crystal & case & theory & remark & result \\
\hline
thermal ALD of molybdenum on Mo(110) with MoCl4 as the precursor, followed by O2 and then NH3 & doses: 10 Pa for 2 s then 100 Pa for 10 s then 100 Pa for 10 s, with 5 s purges & a mean-field microkinetic model on RPBE//rev-vdW-DF2 (worse than guessing on published processes) & this model missed its lab check; saturation is unsure, as dense layers rebuild the surface; no growth of Mo, with solid Mo4O11 favoured; that may be false, as this functional puts deposition too far uphill & net Mo growth per cycle (100 °C) 0.00 atoms/nm²; net Mo growth per cycle (200 °C) 0.00 atoms/nm²; net Mo growth per cycle (300 °C) 0.00 atoms/nm² \\
thermal ALD of MoSi2 on Si-terminated tetragonal MoSi2(112) from MoH2Cp2, then Si3H8 & doses: 10 Pa for 2 s then 100 Pa for 10 s, with 5 s purges & a mean-field microkinetic model on optB88-vdW//rev-vdW-DF2 (worse than guessing on published processes) & this model missed its lab check; growth from the precursor alone may be false; the model has no sink for the precursor's carbon, so any that stays limits growth; saturation is unsure, as dense layers rebuild the surface; no growth of MoSi2, with solid SiC favoured; that may be false, as this functional puts deposition too far uphill & net Mo growth per cycle (400 °C) 0.00 atoms/nm²; net Si growth per cycle (400 °C) 0.00 atoms/nm² \\